Simulation summary

fcc iridium, neutral iridium vacancy, 27-atom cell, from the pure elements | PBE | energy of formation 2.10 eV [expt.: Ir (Fm-3m): vacancy formation energy 1.97 eV]
monoclinic InScY2N4 in #12, neutral indium vacancy, 32-atom cell, from the pure elements | PBE (remark: doubtful: it includes the strain energy of another functional's geometry) | energy of formation 4.56 eV
tetragonal CdPd5As in #123, neutral cadmium-on-arsenic antisite, 28-atom cell, from the pure elements | PBEsol | energy of formation 2.58 eV
trigonal AlGaInSb3 in #156, neutral indium vacancy, 24-atom cell, from the pure elements | PET-OMAD-S+D3(BJ) (machine-learned potential) | energy of formation 1.75 eV
tetragonal niobium monophosphide (NbP) in #109, neutral niobium vacancy, 36-atom cell, P-rich | PET-MAD-S 1.6 (machine-learned potential) | energy of formation 1.06 eV
rhombohedral AlZnGaO4 in #160, neutral gallium-on-zinc antisite, 28-atom cell, from the pure elements | SevenNet-l3i5 (machine-learned potential) | energy of formation -0.06 eV
triclinic AlGa2InSb4 in #1, neutral aluminum-on-gallium antisite (site 1 of 2), 32-atom cell, from the pure elements | PET-MAD-S 1.6 (machine-learned potential) | energy of formation -0.06 eV
rhombohedral Mg7SeTe6 in #166, neutral magnesium vacancy (site 4 of 4), 42-atom cell, from the pure elements | RPBE (remark: doubtful: it includes the strain energy of another functional's geometry) | energy of formation 2.52 eV
cubic Cd3Ca in #221, neutral cadmium vacancy, 32-atom cell, Cd-rich | PBE (remark: doubtful: it includes the strain energy of another functional's geometry) | energy of formation 0.51 eV
orthorhombic TiScN2 in #59, neutral titanium vacancy, 32-atom cell, from the pure elements | LDA (remark: doubtful: it includes the strain energy of another functional's geometry) | energy of formation 5.41 eV
rhombohedral SnGe3SSe3 in #160, neutral germanium vacancy (next to 3 S and 3 Se), 32-atom cell, from the pure elements | PBEsol (remark: doubtful: it includes the strain energy of another functional's geometry) | energy of formation 1.00 eV
hexagonal As2Si3O9 in #176, neutral arsenic vacancy, 28-atom cell, from the pure elements | r2SCAN (remark: doubtful: it includes the strain energy of another functional's geometry) | energy of formation 8.57 eV
hexagonal BiAgBa in #194, neutral silver vacancy, 24-atom cell, from the pure elements | r2SCAN | energy of formation 0.41 eV
sulvanite-type copper tantalum selenide, neutral copper-on-tantalum antisite, 32-atom cell, from the pure elements | r2SCAN+rVV10 (remark: doubtful: it includes the strain energy of another functional's geometry) | energy of formation 4.30 eV
HfTiSi4 in F222, neutral O interstitial, 36-atom cell, from the pure elements | MACE-MPA-0 (machine-learned potential) | energy of formation -1.59 eV
trigonal PtSnS2Se2 in #164, neutral sulfur vacancy, 24-atom cell, from the pure elements | PET-OMat-S (machine-learned potential) (remark: doubtful: it includes the strain energy of another functional's geometry) | energy of formation 1.29 eV
trigonal GaGe2SbTe5 in #156, neutral tellurium vacancy (next to 6 Ge), 36-atom cell, from the pure elements | PBE (remark: doubtful: it includes the strain energy of another functional's geometry) | energy of formation 1.18 eV
monoclinic SnSi2 in #8, neutral silicon vacancy (next to 1 Si and 3 Sn), 30-atom cell, Sn-rich | PET-MAD-S 1.6 (machine-learned potential) | energy of formation 2.26 eV
tetragonal Ta2SrBaO6 in #123, neutral tantalum vacancy, 30-atom cell, from the pure elements | LDA (remark: doubtful: it includes the strain energy of another functional's geometry) | energy of formation 2.08 eV
trigonal GeSi3C3Sn in #156, neutral carbon vacancy (next to 3 Si and 1 Sn), 32-atom cell, from the pure elements | SevenNet-l3i5 (machine-learned potential) | energy of formation 1.32 eV
Heusler GaPd2Li, neutral palladium vacancy, 32-atom cell, from the pure elements | PBE (remark: doubtful: it includes the strain energy of another functional's geometry) | energy of formation 1.18 eV
monoclinic AlIn4P3As2 in #8, neutral indium-on-arsenic antisite (site 2 of 2), 30-atom cell, from the pure elements | PBE (remark: doubtful: it includes the strain energy of another functional's geometry) | energy of formation 2.32 eV
orthorhombic NiCoFe in #44, neutral iron vacancy, 27-atom cell, from the pure elements | LDA | energy of formation 1.98 eV
tetragonal Be2Li2GeS in #99, neutral germanium vacancy, 24-atom cell, from the pure elements | SevenNet-0+D3(BJ) (machine-learned potential) | energy of formation 1.42 eV
rhombohedral AlScInLuO6 in #146, neutral aluminum-on-scandium antisite, 40-atom cell, from the pure elements | r2SCAN (remark: doubtful) | energy of formation 2.07 eV
hexagonal MoHfN2 in #187, neutral hafnium vacancy, 32-atom cell, from the pure elements | RPBE (remark: doubtful: it includes the strain energy of another functional's geometry) | energy of formation 2.51 eV
Hf2SnGeO8 in Immm, neutral O vacancy (next to 2 Hf and 1 Sn), 36-atom cell, from the pure elements | PBEsol | energy of formation 4.53 eV
GeC3 in P-4m2, neutral Ge vacancy, 32-atom cell, C-rich | r2SCAN (remark: doubtful: it includes the strain energy of another functional's geometry) | energy of formation 4.53 eV
gray elemental selenium, neutral selenium interstitial, 27-atom cell, from the pure elements | r2SCAN+D3(BJ) | energy of formation 1.25 eV
Sb2Se2Te, neutral selenium-on-tellurium antisite in a sheet, 35-atom cell, from the pure elements | LDA | energy of formation -0.21 eV
orthorhombic NiPdSi2 in #31, neutral silicon vacancy (site 2 of 2), 32-atom cell, from the pure elements | PET-OMat-S (machine-learned potential) | energy of formation 0.80 eV
Ti2NbVO8 in P1, neutral H interstitial, 36-atom cell, from the pure elements | r2SCAN (remark: doubtful: it includes the strain energy of another functional's geometry) | energy of formation 0.49 eV